Calculated properties

compound  space group  system  theory  remark  result
4H-SiC  -  P_{Si}-Sc_{Si}, 4H polytype, charge 0, on the Si site with 4 C at 1.88 to 1.89 Å, atom: C with 1 P at 1.75 Å, 2 Si at 1.86 to 1.87 Å and 1 Sc at 2.14 Å, 1.7 Å from the defect  r²SCAN ΔSCF  such values missed their lab check  ΔE_B(C 1s) relative to the same site in the perfect lattice -0.24 eV; C 1s core-level shift with respect to the site-averaged pristine bulk value -0.27 eV; initial-state C 1s binding-energy shift with respect to the corresponding site in the pristine crystal -0.20 eV; core-hole screening component of the carbon 1s XPS chemical shift vs. the same crystallographic site in the defect-free crystal -0.04 eV
two-layer slab of CdI2-type CaCl2 stacked parallel as AbC AbC  -  sites lettered from the bottom, anions in capitals  rev-vdW-DF2  not checked against measurements  interlayer spacing d (between the facing atomic planes) 2.973 angstrom; frequency of the shearing vibration between rigid layers 19.3 cm-1; interlayer breathing mode of rigid layers 37.5 cm-1
clean Ge(001)-(2×1) surface  -  reaction GeH3CH3(g) → GeH2CH3* + H* (dissociative adsorption) at neighbouring atoms of two dimers in one row (bare Ge and bare Ge), 2.56 nm² cell  HSE06-D3(BJ)//r²SCAN+rVV10  not checked against measurements  energy of adsorption before reaction, with negative values for bound states -0.68 eV; reaction energy ΔE, separated reactants → product -1.59 eV
Co(acac)3 adsorbed on Co/Si-terminated CoSi(100) precovered with 14.1 Si per nm²  -  1.56 nm² cell, acac: acetylacetonate  rev-vdW-DF2  the surface itself rearranges  shortest O–Si bond length between adsorbate and surface 1.79 angstrom; shortest C–Si bond length between adsorbate and surface 1.97 angstrom; longest carbon-carbon bond length in the adsorbate 1.53 angstrom; length of the longest Co-O bond within the adsorbed species 2.06 angstrom; length of the longest C-O bond within the adsorbed species 1.50 angstrom
hydroxylated wurtzite ZnO(0001) (5.6 bridging OH/nm²)  -  surface Zn atom (bonded to 3 O, and to C of the adsorbate; 1.0 Å below the adsorbate-free surface's top heavy atom) beside reacted AlMe3 (split into C2H6Al (on O) and CH3 (on Zn)), coverage 0.92 per nm²  HSE06 ΔSCF on r²SCAN+rVV10 geometries  its lab check passed, but had no case like this; the slab has an unscreened polarization field; the slab's own field lowers the top's lines by roughly 0.2 eV against the substrate's; other products may be lower  Zn 2p3/2 chemical shift referenced to the substrate's own Zn 2p3/2 line -0.34 eV
Ta2C  P-3m1  Ir_{Ta}  r²SCAN  -  Ir Bader charge -0.81 e; local magnetic moment on Ir 0 Bohr magnetons; defect relaxation volume -3.4 Å³; d_min(Ir-C) 2.22 angstrom
silanol-terminated SiO2 (α-cristobalite, (101) face) with 4.9 single ≡Si–OH sites per nm²  -  Ga atom (in C12H31GaN3; bonded to 3 N, and to O of the surface) of reacted Ga(NEt2)3 (turned into C12H31GaN3 (with H from the slab, on O)), coverage 0.61 per nm²  HSE06 ΔSCF on r²SCAN+rVV10 geometries  not checked against measurements; other products may be lower  core-level Ga 2p3/2 binding-energy shift (relative to Ga bonded to 3 N in gaseous Ga(NEt2)3) 0.51 eV
monoclinic ZrO2  P21/c  N_{O}-N_{O}, charge +3, spin 1/2, on the O site with 3 Zr at a mean 2.09 Å and the O site with 3 Zr at a mean 2.09 Å, about C1 symmetry, nucleus: N with 1 N at 1.18 Å and 3 Zr at 2.36 to 2.86 Å, part of the defect and with the most spin, mean of 2 alike  r²SCAN on HSE06 geometries  in a test radical the isotropic part was over 25% off the all-electron value  isotropic hyperfine parameter A_iso of ¹⁴N 13.8 MHz; dipolar hyperfine coupling T of ¹⁴N (A∥ = A_iso + 2T) 20.9 MHz
pristine Ag(111)  -  ordered monolayer of the carboxylic acid C13H23F3O2 (R-COOH → RCOO* + ½ H2, R = 12,12,12-trifluorododecyl), 3.47 molecules per nm², 1 per cell  rev-vdW-DF2  this kind of calculation missed its lab check; such tilts were far too large  chain tilt θ_t away from the perpendicular to the surface 51 °
gaseous MoO(CH3N(CH3)NH)Cl2  -  -  ωB97M-V//ωB97X-D3(BJ)  -  GS spin multiplicity 2
Si-N scission by H3PO4 (aqueous, H-rich nitride or polysilazane cluster model SiH3-NHSiH3)  -  3 further explicit waters, etchant at 1 mol/L, associative path  PBE0-D3(BJ)/SMD//B3LYP-D4  this method missed its lab check; the change with temperature is unreliable; rough, as its top isn't a saddle; ωB97M-V's Si-N barriers are far below those from measured etch rates  log10 of the pseudo-first-order Eyring rate constant per bond in s⁻¹ at 80 °C and 1 mol/L etchant 3.4; log10 of the pseudo-first-order Eyring rate constant per bond in s⁻¹ at 160 °C and 1 mol/L etchant 3.3
amorphous oxide with a metal composition of In:Ga:Zn = 10:1:1  -  O atom (bonded to 3 In at 2.06 to 2.15 Å), defect-free, quenched sample 5  LAK on r²SCAN geometries  such values missed their lab check; a learned potential made the glass  oxygen-17 quadrupolar coupling C_Q 4.99 MHz
reactant complex of the gas-phase protolysis Al(CH3CH(CH3)O)(CH3)2 + CH3C(O)OH → Al(CH3C(O)O)(CH3)2 + CH3CH(CH3)OH  -  singlet  r²SCAN-D4//ωB97X-D3(BJ)  not checked against measurements  relative enthalpy ΔH at 298 K (isolated reactants taken as zero) -52.9 kJ mol⁻¹
Ta3B4  Immm  -  r²SCAN  not checked against measurements  e-ph coupling constant 0.367; λ_tr (∥ a) 0.360; electron–phonon transport coupling parameter λ_tr for current along b 0.383; λ_tr,c 0.380; logarithmic mean phonon energy, ω_log 30.0 meV
polar orthorhombic Hf0.5Zr0.5O2 (space group Pca2_1) with 6.25% of the cations replaced by Sc and 3.12% by W  -  stress-free, one quasi-random Zr15Hf14Sc2WO64 cell, uniform polarization reversal with the polar and spacer layers swapping roles  r²SCAN  not checked against measurements  reaction energy of polarization switching, E_final − E_initial, without dopant rearrangement 1.8 meV per formula unit; ferroelectric polarization P_s along c, half of the total reversal 2P_s 51.2 μC/cm2
Ru  P63/mmc  Mo_Ru-H_i pair, 96-site supercell, 3.57 Å apart, sharing 2 host neighbours, H beside 6 Ru  r²SCAN  not checked against measurements  binding energy of the complex (positive if association is favoured) 0.018 eV
corundum (Al2O3)  -  Ta_{i}, charge 0, spin 1/2, about C1 symmetry, nucleus: O with 3 Al at 1.81 to 1.93 Å and 1 Ta at 2.18 Å, 2.18 Å from the atom with the most spin  PBEsol on HSE06 geometries  the sign means little, as η is near 1  ¹⁷O quadrupolar coupling constant C_Q -1.31 MHz
amorphous oxide with a metal composition of In:Ga:Zn = 2:1:2  -  O atom (bonded to 2 In and 1 Zn at 1.95 to 2.13 Å), defect-free, quenched sample 7  LAK on r²SCAN geometries  such values missed their lab check; a learned potential made the glass  oxygen-17 quadrupolar coupling C_Q 3.11 MHz
the aqueous cleavage of the Ga-O bond of [Ga(OH)3-OSi(OH)3]⁻ (a cluster model of a silicate of Ga) by HF2⁻  -  3 further explicit waters, etchant at 1 mol/L, a path on which the metal first binds the new group  r²SCAN-D4/SMD//B3LYP-D4  this method missed its lab check; continuum solvation is poor at so high a charge; includes the metal's uptake of water; the metal may hold too few waters; forms with a further bridge, which can be much lower, were left out  relative Gibbs energy of TS3 (Ga-O scission, 25 °C, separated reactants = 0) 18.9 kJ mol⁻¹
In-Ga-O in the amorphous phase (In:Ga at. ratio 1:2)  -  O atom (bonded to 1 In and 2 Ga at 1.86 to 2.19 Å), defect-free, quenched sample 5  LAK on r²SCAN geometries  such values missed their lab check; a learned potential made the glass  oxygen-17 quadrupolar coupling C_Q 5.76 MHz
decomposition of adsorbed SiH2N(CH3)2 to adsorbed SiHN(CH3)2 and adsorbed H on silicon-terminated HfSi(210) (indexed with b < c < a)  -  -  rev-vdW-DF2  -  r(Si···H) of the scissile bond in the transition structure 2.07 angstrom; imaginary frequency of the transition state (magnitude, rigid slab) 796 cm-1; net adsorbate charge at the transition state from Bader analysis -0.61 e; ZPVE correction to the forward barrier height -0.10 eV
fluorinated (010) surface of β-Ga2O3, with terminal and bridging F at 2.9 and 8.7 nm⁻² respectively  -  etch step *GaF3 + *O + HF(g) + H2O(g) → *GaF3-F + *O-H + H2O(g) (HF splitting its H-F bond over GaF3 and O, with H2O as the proton's relay), 1.37 nm² cell  HSE06-D3(BJ)//r²SCAN+rVV10  not checked against measurements; a barrierless path may exist; a higher saddle may lie on the way; the product is barely a minimum; the saddle covers only a later part of the step; the saddle covers only part of the step; the surface is metastable, as it has a lower form  reverse barrier height measured from the adsorbed product state 0.03 eV
pre-reactive complex for gas-phase ligand exchange between WH3Cl2 and BH3 to form WH4Cl and BH2Cl  -  doublet  PBE0-D3(BJ)//ωB97X-D3(BJ)  not checked against measurements; a structure keeps a stray imaginary mode; strong spin-orbit coupling is left out  relative enthalpy ΔH at 298 K (isolated reactants taken as zero) -164.7 kJ mol⁻¹
sinoite (Si2N2O)  -  C_{i}, in the lowest form on its migration path  r²SCAN  a rival form or path lies close; not checked against measurements  V_rel (q = 0) 7.5 Å³